Calculated properties

According to r2SCAN+rVV10, the reaction ZnEt2 → ZnEt* + Et* (ZnEt2 = diethylzinc) on amorphous HfO2 film surface with an areal OH density of 6.7/nm² (slab cell with a surface area of 1.19 nm²) (remark: not checked against measurements; one patch of a glass that a learned potential made) has a reaction energy before product desorption, relative to the separated reactants, with the surface annealed of -0.72 eV.
At the transition-state theory on rev-vdW-DF2//r2SCAN+rVV10 level, Mo(CO)6 adsorbed on a full inhibitor layer of benzenethiol (bound by PhSH → C6H5S* + ½ H2; 2.8 per nm²) on bare TiN(100) (1.78 nm² cell) (remark: not checked against measurements; its electronic state is in doubt; with estimated vibrations) shows a log10(k_des/s⁻¹) for molecular desorption at 150 °C of 12.7.
According to transition-state theory on rev-vdW-DF2//r2SCAN+rVV10, the reaction [C4H10Si]H* + Hf(NMe2)4 → [C4H10Si]Hf(NMe2)3* + HNMe2 (Hf(NMe2)4 = tetrakis(dimethylamido)hafnium) at a full inhibitor layer of butylsilane (bound by SiH3(nBu) → SiC4H11* + ½ H2; 4.7 per nm²) on bare W(110) (1.48 nm² cell, gas at 10 Pa) (remark: not checked against measurements; from a constrained structure, not a true saddle; with estimated vibrations) has a log10 k_fwd (k_fwd in s⁻¹, adsorbed reactant) at 250 °C of -40.4.
According to optB88-vdW//r2SCAN+rVV10, the reaction CCTBA → Co2(CO)5(C6H10)* + CO* (CCTBA = dicobalt hexacarbonyl tert-butylacetylene) at a full inhibitor layer of (dimethylamino)trimethylsilane (bound by SiMe3(NMe2) → SiC5H14N* + ½ H2; 1.9 per nm²) on bare (0001) face of ruthenium (slab cell with a surface area of 1.57 nm²) (remark: not checked against measurements; the inhibitors move aside, over an unknown barrier) has a reaction energy from the separated reactants to the adsorbed products of -3.38 eV.
According to transition-state theory on rev-vdW-DF2//r2SCAN+rVV10, the reaction O-[C4H12NSi]* + MoCl5 → O-MoCl4* + [C4H12NSi]Cl at a full inhibitor layer of bis(dimethylamino)dimethylsilane (bound by SiMe2(NMe2)2 + H* → SiC4H12N* + C2H7N; 2.0 per nm²) on β-Si3N4(0001) with 6.0 OH and 6.0 NH per nm² (1.50 nm² cell, gas at 10 Pa) (remark: not checked against measurements; an unconfirmed saddle; the slab has a lower form; with estimated vibrations) has a log10 k_fwd (k_fwd in s⁻¹, adsorbed reactant) at 400 °C of -15.2.
At the r2SCAN+rVV10 level, H2 adsorbed on a full inhibitor layer of pivalic acid (bound by tBuCOOH → C5H9O* + O* + ½ H2; 2.6 per nm²) on bare (110) face of molybdenum (slab cell with a surface area of 1.54 nm²) (remark: this method missed its lab check on layers' densities and losses) shows an E_ads of the molecule (negative = bound) of -0.05 eV.
According to r2SCAN+rVV10, the reaction Mo(CO)2(NO)* + H2 → Mo(CO)(NO)(H2)* + CO on methylated amorphous SiO2 (a model of SiOCH), with 2.8 Si-CH3 and 1.4 OH per nm², carrying the product of O-H* + Mo(MeCp)(CO)2(NO) → O-Mo(CO)2(NO)* + MeCpH (slab cell with a surface area of 1.45 nm²) (remark: not checked against measurements; one patch of a glass that a learned potential made; the slab may have a lower form) has a reaction energy from the separated reactants to the adsorbed products of 1.26 eV, an E(separated products) − E(separated reactants) of 1.36 eV and a desorption energy of the gaseous by-product of 0.10 eV.
According to optB88-vdW//r2SCAN+rVV10, the reaction Mo(C6H6)* + H2 → Mo(H2)* + C6H6 (with further changes of bonds, with the co-reactant's H-H bond parted) on Si(100)-(2×1), with one H on each dimer atom, carrying the product of Mo(C6H6)2 → Mo(C6H6)* + C6H6 (slab cell with a surface area of 1.18 nm²) (remark: not checked against measurements; a lower path may exist; other bonds change too; the precursor's own reaction is doubtful; the products lie above the transition state; the reference surface isn't in its lowest form; the reference surface relaxed to a lower form; the saddle covers only an earlier part of the step) has a transition-state energy relative to the separated reactants of 0.19 eV.
According to optB88-vdW//r2SCAN+rVV10, the reaction C4H9S* → C4H9* + S* at a full inhibitor layer of butanethiol (bound by BuSH + OH* → C4H9S* + H2O; 3.8 per nm²) on amorphous RuO2 film on Ru(0001) bearing 3.8 OH/nm² (model of the native oxide on Ru) (slab cell with a surface area of 1.57 nm²) (remark: r2SCAN+rVV10 missed its lab check on layers' densities and losses; a structure isn't fully relaxed; its electronic state is in doubt; one patch of a glass that a learned potential made; the products may lie far above their lowest places) has a ΔE_rxn (adsorbed products) of 1.28 eV.
According to transition-state theory on r2SCAN+rVV10, the reaction CH3O3S* → CH3O2S* + O* at a full inhibitor layer of methanesulfonic acid (bound by MeSO3H → CH3SO3* + ½ H2; 5.4 per nm²) on bare (111) face of copper (slab cell with a surface area of 1.48 nm²) (remark: this method missed its lab check on layers' densities and losses; faster ways of decomposing weren't searched; other bonds change too; the initial surface has a lower form; the product can fall back, so it assumes a further step that takes 1 s; the products may lie far above their lowest places; with estimated vibrations) has a base-10 logarithm of the per-site net rate in s⁻¹ at 150 °C, assuming no competing reactions of -7.5, a base-10 logarithm of the per-site net rate in s⁻¹ at 250 °C, assuming no competing reactions of -6.0, a base-10 logarithm of the per-site net rate in s⁻¹ at 350 °C, assuming no competing reactions of -5.1 and a base-10 logarithm of the per-site net rate in s⁻¹ at 450 °C, assuming no competing reactions of -4.4.
At the transition-state theory on HSE06-D3(BJ)//r2SCAN+rVV10 level, the reaction Mo(cht)(CO)2* + H2 → Mo(cht)(CO)(H2)* + CO on AlN(0001), with NH2 on three in four of the top Al atoms and NH3 on the rest, carrying the product of Mo(cht)(CO)3 → Mo(cht)(CO)2* + CO (1.00 nm² periodic slab, gas held at 10 Pa) (remark: not checked against measurements; the ligand could probably leave far faster unaided; the polar slab has an unscreened field; with estimated vibrations) shows a base-10 logarithm of the per-site net rate in s⁻¹ at 150 °C, assuming no competing reactions of -18.7, a base-10 logarithm of the per-site net rate in s⁻¹ at 250 °C, assuming no competing reactions of -14.4, a base-10 logarithm of the per-site net rate in s⁻¹ at 350 °C, assuming no competing reactions of -11.5 and a base-10 logarithm of the per-site net rate in s⁻¹ at 450 °C, assuming no competing reactions of -9.4.
At the transition-state theory on r2SCAN+rVV10 level, the reaction RuCp2 → Ru(C5H5)* + C5H5* (RuCp2 = bis(cyclopentadienyl)ruthenium) on amorphous Al2O3 with a surface F density of 7.2 nm⁻² (1.11 nm² periodic slab, gas held at 10 Pa) (remark: this method missed its lab check on sticking probabilities; a lower path may exist; a structure isn't fully relaxed; one patch of a glass that a learned potential made; the product can fall back, so it assumes a further step that takes 1 s; the slab has a lower form) shows a base-10 logarithm of the per-site net rate in s⁻¹ at 150 °C, assuming no competing reactions of -34.7, a base-10 logarithm of the per-site net rate in s⁻¹ at 250 °C, assuming no competing reactions of -30.5, a base-10 logarithm of the per-site net rate in s⁻¹ at 350 °C, assuming no competing reactions of -27.6 and a base-10 logarithm of the per-site net rate in s⁻¹ at 450 °C, assuming no competing reactions of -25.6.
At the rev-vdW-DF2//r2SCAN+rVV10 level, the reaction Ru(EtCp)2 → C14H17Ru* + H* (by C-H scission, with the H going to the surface's N; Ru(EtCp)2 = bis(ethylcyclopentadienyl)ruthenium) on bare tetragonal W2N(001), of the β-Mo2N type (1.46 nm² cell) (remark: r2SCAN+rVV10 missed its lab check on barriers; crowded by its periodic images; its electronic state is in doubt; the adsorbed molecule has a nearly broken bond; the slab has a lower form) shows an activation barrier from the adsorbed state of 1.84 eV.
According to rev-vdW-DF2//r2SCAN+rVV10, the reaction O-H* + Ru(EtCp)2 → O-Ru(EtCp)* + EtCpH (Ru(EtCp)2 = bis(ethylcyclopentadienyl)ruthenium) at a full inhibitor layer of pyridine (bound by pyridine → C5H4N* + H*; 2.0 per nm²) on amorphous MoO3 with 4.1 OH/nm² (model of the native oxide on Mo) (slab cell with a surface area of 1.46 nm²) (remark: not checked against measurements; a structure isn't fully relaxed; one patch of a glass that a learned potential made) has a reaction energy from the separated reactants to the adsorbed products of 0.20 eV.
At the rev-vdW-DF2//r2SCAN+rVV10 level, Hf(NO3)4 adsorbed on wurtzite-type CoO(0001) surface with a bridging OH coverage of 5.7 nm⁻² (model of the native oxide of Co) (slab cell with a surface area of 1.40 nm²) (remark: not checked against measurements; includes a rearrangement of the surface; the adsorbed molecule has a nearly broken bond; this method nearly closes the oxide's gap) shows an E_ads of the molecule (negative = bound) of -2.36 eV.
At the optB88-vdW//r2SCAN+rVV10 level, HfCl4 adsorbed on a full inhibitor layer of 3-hexyne (bound by hexyne → C6H9* + ½ H2; 3.2 per nm²) on bare cubic TaN(100), distorted (slab cell with a surface area of 1.54 nm²) (remark: not checked against measurements; its electronic state is in doubt; the ideal slab's distortion is peculiar to this cell) shows an E_ads of the molecule (negative = bound) of -0.60 eV.
At the HSE06-D3(BJ)//r2SCAN+rVV10 level, the reaction Ru(tmm)(CO)3 → Ru(tmm)(CO)2* + CO (Ru(tmm)(CO)3 = tricarbonyl(trimethylenemethane)ruthenium) at a full inhibitor layer of 3-hexyne (bound by hexyne + H* → C6H11*; 2.7 per nm²), less one molecule per cell, on W native oxide, modeled as a-WO3 with 4.1 OH/nm² (slab cell with a surface area of 1.46 nm²) (remark: not checked against measurements; one patch of a glass that a learned potential made) shows a reaction energy from the separated reactants to the adsorbed products of 0.85 eV and an E(separated products) − E(separated reactants) of 0.87 eV.